Within PBEsol0, Al7As4Sb3 in R3 is found to have a theoretical minimum direct band gap of 2.959 eV. VHfS4 in I-4 was studied in HSE (remark: doubtful: it includes the strain energy of another functional's geometry), where its formation enthalpy equals -1.06 eV/atom.